[r²SCAN] an extra Rh atom in amorphous ZrO2, charge +1, Fermi level at mid-gap, mean over cells' lowest sites (remark: not checked against measurements; a learned potential made the glass): solution energy relative to bulk Rh = 1.50 eV, solution energy referenced to the isolated Rh atom = -3.91 eV
[transition-state theory on PBEsol with r2SCAN+rVV10's prefactor] single titanium atom on the (100) face of tantalum (remark: the same calculation in r2SCAN+rVV10 missed its lab check on barriers): single-path hopping rate in the most favorable direction at 25 °C = 17000 s⁻¹, single-path hopping rate in the most favorable direction at 100 °C = 840000 s⁻¹, single-path hopping rate in the most favorable direction at 250 °C = 6.9e+07 s⁻¹, single-path hopping rate in the most favorable direction at 400 °C = 8e+08 s⁻¹
[BEEF-vdW on rev-vdW-DF2 geometries] bare β-Ga2O3(010), ordered monolayer of the amine C10H6F17N (R-NH2 → RNH2*, R = 1H,1H,2H,2H-perfluorodecyl), 2.91 molecules per nm², 2 per cell (remark: not checked against measurements; the uncoated surface has a lower, rebuilt form): SAM formation energy per molecule vs the unfunctionalized surface and gas-phase precursor (negative if exothermic) = -2.19 eV
[HSE06 on r2SCAN geometries] non-crystalline Ga-Zn oxide of metal composition Ga:Zn = 2:1, O atom (bonded to 2 Ga and 1 Zn; 2.77 Å from the defect) at interstitial H (charge +1; as a hydroxyl; nearest metals Zn at 2.3 Å, Ga at 2.4 Å, Ga at 2.9 Å, Zn at 3.0 Å and Ga at 3.1 Å) (remark: such values missed their lab check; a learned potential made the glass; includes a lasting rearrangement of the glass): NQCC C_Q for ¹⁷O = 5.19 MHz
[r2SCAN+rVV10] Pca2_1 HfO2 (100) slab in vacuum (6 cation layers), polar axis c, with 1 HF taken up on each face per 25 Å² cell (remark: not checked against measurements; the bare film is only metastable; sensitive to the arrangement of H): IP − IP_bare (each from the bulk valence band edge and averaged over both faces) = 0.04 eV
[r2SCAN+rVV10] clean bixbyite Y2O3(111), ligand transfer O* + MoF6 → O-MoF5* + F*, which hands F to a top Y atom (originally bonded to 5 O), 1.94 nm² cell (remark: not checked against measurements; its electronic state is in doubt): reaction energy referenced to the separated reactants = -3.24 eV
[PBE0-D3(BJ)/SMD//B3LYP-D4] aqueous cleavage of the Hf-O bond of Hf(OH)3-OAl(OH)2(H2O) (a cluster model of doped or mixed HfO2) by H3PO4, 3 further explicit waters, etchant at 1 mol/L, a path on which the metal first binds the new group (remark: this method missed its lab check; the metal has fewer neighbors than in many solids, so may react far more easily than its film; the metal may hold too few waters; ωB97M-V's barriers on metals are below measured ones; forms with a further bridge, which can be much lower, were left out): ΔG‡(25 °C, largest rise from reactants or any earlier minimum) = 39.7 kJ mol⁻¹, log10 k (Eyring, per bond, k in s⁻¹, 25 °C, 1 M etchant) = 5.8
[r2SCAN on HSE06 geometries] zinc-blende InP (F-43m), Ga on P's site, charge 0, spin 1, about C3v symmetry, nucleus: In with 3 P at 2.54 to 2.57 Å and 1 Ga at 2.69 Å, 2.69 Å from the atom with the most spin, mean of 3 alike (remark: the ground state is unsure; the isotropic part lacks core polarization; in a test radical the isotropic part was over 25% off the all-electron value): Fermi contact hyperfine parameter a of ¹¹⁵In = 256 MHz, ¹¹⁵In anisotropic HF coupling A_aniso (A∥ = A_iso + 2A_aniso) = 44.5 MHz
[ωB97M-V/C-PCM//B3LYP-D4] aqueous-phase rupture of the Si–Ge linkage in SiH(OH)2-GeH3, a cluster mimicking SiGe, by HF2⁻ in the presence of NH4⁺, 3 further explicit waters, etchant at 1 mol/L, its parts already together, associative path (remark: this method missed its lab check): G_rel of the reactant complex (RC) at 25 °C, with the infinitely separated reactants set to zero = 15.0 kJ mol⁻¹, G_rel of the 1st TS (forming Si–F bond, 25 °C, zero at separated reactants) = 60.6 kJ mol⁻¹, free-energy difference at 25 °C (first intermediate, an adduct, minus separated reactants) = 29.6 kJ mol⁻¹, free energy of the second transition state (Si–Ge bond breaking) relative to the isolated reactants at 25 °C = 53.7 kJ mol⁻¹, free energy of intermediate 2, with the bond cleaved and a new group on the centre, relative to the isolated reactants at 25 °C = 23.8 kJ mol⁻¹, Gibbs free energy of the product complex relative to the separated reactants at 25 °C = -92.9 kJ mol⁻¹
[binary-encounter-Bethe (BEB) theory on G0W0 levels//ωB97X-D3(BJ)] gaseous Hf(NMe2)2(NEtMe), name: bis(dimethylamido)(ethylmethylamido)hafnium (remark: not checked against measurements): total electron-impact ionization cross section at 8 eV = 0.896 Å², total electron-impact ionization cross section at 10 eV = 2.40 Å², total electron-impact ionization cross section at 12 eV = 4.14 Å², total electron-impact ionization cross section at 15 eV = 7.63 Å², total electron-impact ionization cross section at 20 eV = 15.2 Å², total electron-impact ionization cross section at 30 eV = 25.7 Å²
[r2SCAN on r2SCAN+rVV10 geometries] a-Si:H with 10 at.% H (H12Si108 model), reaction Si-H + H2S → Si-SH + H2 of one molecule with one Si-H bond, lowest found in a search over such bonds (remark: barely checked against measurements; a learned potential made the glass; some cells of the glass have a lower form; probably about 0.2 eV too low, to judge by coupled cluster on molecules; a higher saddle may lie on the way; the gap nearly closes, so one determinant may be unreliable): energy of the activated complex relative to the free gas and the bare glass = 1.22 eV
[r²SCAN] hexagonal GeO2, complex of a vacant O site and a Hf dopant on a Ge site, charge +2: Bader charge on a single O atom at 2.3 Å from the defect centre = -1.19 e, Bader charge on a single O atom at 2.7 Å from the defect centre = -1.22 e, Bader charge on a single Ge atom at 2.8 Å from the defect centre = 2.48 e, Bader charge on a single O atom at 2.8 Å from the defect centre = -1.23 e, average Bader charge of 2 O atoms 3.0 Å from the defect center = -1.23 e, Bader charge on a single O atom at 3.2 Å from the defect centre = -1.27 e